According to r2SCAN, Ag4AsPSe6(13-1) (space group Cm) has a surface formation energy of 0.21 J/m^2.
At the r2SCAN level, the (110) surface of IrO2 (space group P42/mnm) shows a surface formation energy of 1.78 J/m^2.
According to r2SCAN, the (332) surface of In3GaO6 (space group Ia-3) has a surface formation energy of 1.13 J/m^2.
At the r2SCAN level, HfSn3O8(010) (space group Cmmm) shows a surface formation energy of 1.24 J/m^2.
According to r2SCAN, Y2InBi3(01-13) (space group P-3m1) (remark: perhaps lowered by a distortion) has a surface formation energy of 0.39 J/m^2.
At the r2SCAN level, Ag2GaAlTe4(103) (space group I-42m) shows a surface formation energy of 0.34 J/m^2.
At the r2SCAN level, the (001) surface of GdFeNi2Cu2 (space group Cmmm) shows a surface formation energy of 1.85 J/m^2.
At the r²SCAN+rVV10 level, TlNbSe3(100) (space group P2_12_12_1) shows a surface formation energy of 0.40 J/m^2.